{"formula": "BaAgSbSe3", "sg": "P21/m", "xc": "GGA-PBEsol", "mean distance from Ba to its 10 nearest neighbours [Å]": 3.416}